Al2PdZr2(100) surface (P4/mbm, #127), 12.9-Å-thick slab / DFT (PBEsol) / DOS within ~0.2 eV of E_F: 0.702 states/eV per atom
Ba3Ag4Sn2 (C2/m), (001) surface, 9.3 Å film / DFT-LDA / DOS within ~0.2 eV of E_F: 0.753 states/eV per atom
TiGe, (001) film, about 9 Å thick, with Hf for the outermost Ti / WC / DOS within ~0.2 eV of E_F: 0.379 states/eV per atom
Co3MoSi5(11-20) surface (P3m1, #156), 5.7-Å-thick slab / r2SCAN meta-GGA / DOS within ~0.2 eV of E_F: 0.520 states/eV per atom
W3Nb(110) surface (Fm-3m, #225), 4.5-Å-thick slab / MS-PBEl / DOS within ~0.2 eV of E_F: 1.006 states/eV per atom
CuIr, (100) thin film, around 11 Å thick, {111} surface in the parent cubic setting, substitutional Pt on the outermost Cu sites / DFT-LDA / DOS within ~0.2 eV of E_F: 1.152 states/eV per atom
BiMnO4(010) surface (Cmmm, #65), 6.7-Å-thick slab / DFT (PBEsol) / DOS within ~0.2 eV of E_F: 0.420 states/eV per atom / spin polarization ratio near the Fermi energy: 48.62 % / highest spin moment of any atom: 2.295 μB
Sc3Sb2Te, (010) thin film, ~12 Å thick ({110} of the parent cubic lattice) / HSE03 / DOS within ~0.2 eV of E_F: 0.534 states/eV per atom
MoTa(110) surface (I4/mmm, #139), 4.8-Å-thick slab / r2SCAN+SOC / DOS within ~0.2 eV of E_F: 0.994 states/eV per atom
RhY2Si2(010) surface (C2/m, #12), 8.3-Å-thick slab / r2SCAN meta-GGA / DOS within ~0.2 eV of E_F: 0.658 states/eV per atom
Bi3Sr2 (Immm, #71) / DFT (PBEsol) / DOS within ~0.2 eV of E_F: 0.482 states/eV per atom / arithmetic mean of the Voigt and Reuss shear moduli: 17.94 GPa / Young's modulus (Voigt–Reuss–Hill average): 46.56 GPa / Poisson's ratio (Voigt–Reuss–Hill average): 0.298 / longitudinal sound speed in the polycrystalline material: 2.837 km s⁻¹ / transverse sound velocity v_t of the polycrystalline aggregate: 1.522 km s⁻¹
Al3Nb5, (101) thin film, thickness ~11 Å, Zr replacing the outermost Nb atoms / DFT (PBEsol) / DOS within ~0.2 eV of E_F: 0.900 states/eV per atom
SnCuAuAg, (010) thin film, around 9 Å in thickness, indices relative to the ordered structure's axes, outermost Ag exchanged for In / HSE06 hybrid DFT / DOS within ~0.2 eV of E_F: 0.327 states/eV per atom
HfBe2(11-20) surface (P6/mmm, #191), 7.5-Å-thick slab / MS0 / DOS within ~0.2 eV of E_F: 0.925 states/eV per atom
Mo2V3(11-20) surface (R-3m, #166), 4.2-Å-thick slab / DFT (PBEsol) / DOS within ~0.2 eV of E_F: 1.567 states/eV per atom
NiCu2O3(010) surface (Pmmn, #59), 4.7-Å-thick slab / DFT-LDA (remark: not the ground state) / DOS within ~0.2 eV of E_F: 0.886 states/eV per atom / spin polarization ratio near the Fermi energy: 6.34 %
Zn6La2Ge3(10-10) surface (P-62m, #189), 19.7-Å-thick slab / DFT (PBEsol) / DOS within ~0.2 eV of E_F: 0.276 states/eV per atom
Al3ZnY4(110) surface (P4/mmm, #123), 12.4-Å-thick slab / HSE06 hybrid DFT / DOS within ~0.2 eV of E_F: 0.447 states/eV per atom
AgNbZr2 (P4/mmm, #123) / HLE17 / DOS within ~0.2 eV of E_F: 1.029 states/eV per atom / ⟨v_F⟩: 2.946 10⁵ m/s
Mo3GeSi5 (Imm2), (110) surface, 12.2 Å film / r2SCAN meta-GGA / DOS within ~0.2 eV of E_F: 0.269 states/eV per atom
Sn2Ni4YLa(11-20) surface (P-6m2, #187), 8.7-Å-thick slab / r2SCAN meta-GGA / DOS within ~0.2 eV of E_F: 0.700 states/eV per atom
Mo2W2Ta3(010) surface (P-1, #2), 11.9-Å-thick slab / DFT (PBEsol) / DOS within ~0.2 eV of E_F: 0.786 states/eV per atom
Ni2Ti6N (C2/m, #12) / HISS / DOS within ~0.2 eV of E_F: 0.477 states/eV per atom
Zn2ScLa(110) surface (P4/mmm, #123), 7.3-Å-thick slab / r2SCAN+SOC / DOS within ~0.2 eV of E_F: 0.914 states/eV per atom